RPBE + a Boltzmann size-effect model gives niobium tin carbide MAX phase (grain-boundary-free, perfectly rough surfaces (p = 0), orientationally averaged) (remark: not checked against measurements; its bulk resistivity comes from a calculation that missed its lab check) a square-wire resistivity at 295 K and 5 nm linewidth of 43.9 μΩ cm, a square-wire resistivity at 295 K and 10 nm linewidth of 31.0 μΩ cm, a square-wire resistivity at 295 K and 20 nm linewidth of 24.6 μΩ cm and a square-wire resistivity at 295 K and 50 nm linewidth of 21.0 μΩ cm.
r²SCAN + a Boltzmann size-effect model gives Al₃Cu₂ (P-3m1, no. 164) (single-crystalline, (0001) top surface, in-plane current with I ⟂ [11-20], specularity parameter p = 0 at all surfaces) (remark: not checked against measurements; its bulk resistivity comes from a calculation that missed its lab check) a square-wire resistivity at 295 K and 5 nm linewidth of 34.6 μΩ cm, a square-wire resistivity at 295 K and 10 nm linewidth of 20.3 μΩ cm and a square-wire resistivity at 295 K and 20 nm linewidth of 13.0 μΩ cm.
r²SCAN + a Boltzmann size-effect model gives Cu2TiAl (Fm-3m) ((001) top surface, current in that plane and perpendicular to [110], single crystal with fully diffuse surfaces) (remark: not checked against measurements; its bulk resistivity comes from a calculation that missed its lab check) a square-wire resistivity at 295 K and 5 nm linewidth of 40.2 μΩ cm, a square-wire resistivity at 295 K and 10 nm linewidth of 27.0 μΩ cm and a square-wire resistivity at 295 K and 20 nm linewidth of 20.7 μΩ cm.
r²SCAN + a Boltzmann size-effect model predicts that C40 TaSi2 (P6222) ((0001) top surface, current in that plane and perpendicular to [11-20], single crystal with fully diffuse surfaces) (remark: not checked against measurements; its bulk resistivity comes from a calculation that missed its lab check) has a square-wire resistivity at 295 K and 5 nm linewidth of 75.4 μΩ cm, a square-wire resistivity at 295 K and 10 nm linewidth of 55.6 μΩ cm and a square-wire resistivity at 295 K and 20 nm linewidth of 46.0 μΩ cm.